Simulation summary

r2SCAN meta-GGA gives an In atom (bonded to 6 O; 3.38 Å from the defect) (the lower in coupling of 2 such) at an O vacancy (charge 0; the missing O was bonded to 2 In and 1 Ga; nearest metals In at 1.7 Å, Ga at 1.9 Å, In at 2.4 Å, In at 3.4 Å and In at 3.4 Å) in amorphous In-Ga-O with In:Ga = 2:1 (remark: such values missed their lab check, which had only other elements; a learned potential made the glass; it may ionize in a larger cell) a nuclear quadrupole interaction constant C_Q(¹¹⁵In) of -56 MHz and a ηQ of 0.83.